## Zr3TiN4 [Cmmm], neutral zirconium monovacancy (V_Zr) (site 1 of 2), 32 atoms/cell
r²SCAN+SOC results
density of states within about 0.4 eV of the Fermi level: 0.326 states/eV per atom

## MgGa12 [Im-3]
WC results
density of states within about 0.4 eV of the Fermi level: 0.372 states/eV per atom

## Ta4Ir5Zn [P4/mmm], neutral zinc on the tantalum site (Zn_Ta) (site 2 of 2), 40 atoms/cell
PBEsol results
density of states within about 0.4 eV of the Fermi level: 0.642 states/eV per atom

## Sc2HfRu3 [P-3m1]
PBEsol results
density of states within about 0.4 eV of the Fermi level: 0.678 states/eV per atom

## TaCu3Zn2 [P4/mmm], neutral zinc on the copper site (Zn_Cu) (14-fold site), 24 atoms/cell
HISS results
density of states within about 0.4 eV of the Fermi level: 0.280 states/eV per atom

## Sr3SbO6 [R-3], tantalum-for-strontium substitution (Ta_Sr) (site 1 of 2), 1 out of 12
PBEsol results
density of states within about 0.4 eV of the Fermi level: 0.441 states/eV per atom

## V2CrMn [P4/mmm], molybdenum-for-chromium substitution (Mo_Cr), 1 out of 8
HSE06 results
density of states within about 0.4 eV of the Fermi level: 0.482 states/eV per atom

## Sc6InGa [P4/mmm]
HISS results
density of states within about 0.4 eV of the Fermi level: 1.120 states/eV per atom

## Ta9Pd26Si [I4/mmm]
HSE06 results
density of states within about 0.4 eV of the Fermi level: 0.279 states/eV per atom

## AuInBi [P3m1]
LDA results
density of states within about 0.4 eV of the Fermi level: 0.405 states/eV per atom

## Zr6IrSn2 [P-62m], arsenic-for-tin substitution (As_Sn), 1 out of 6
N12 results
density of states within about 0.4 eV of the Fermi level: 0.976 states/eV per atom

## YCu2Zn [Pnma]
LDA results
density of states within about 0.4 eV of the Fermi level: 0.533 states/eV per atom

## TaNbMoP3 [Amm2]
PBEsol results
density of states within about 0.4 eV of the Fermi level: 0.306 states/eV per atom

## Hf7TiC8 [P4/mmm], neutral oxygen in an interstitial position (O_i), 32 atoms/cell
HSE06 results
remark: doubtful: the average over energy may be far from the value at the Fermi level itself, and can even change the other way
density of states within about 0.4 eV of the Fermi level: 0.081 states/eV per atom

## MnNi3S4 [P-43m], selenium-for-sulfur substitution (Se_S), 1 out of 16
r²SCAN results
density of states within about 0.4 eV of the Fermi level: 0.562 states/eV per atom

## Ti3Co4Ge4 [Immm]
SG4 results
density of states within about 0.4 eV of the Fermi level: 0.786 states/eV per atom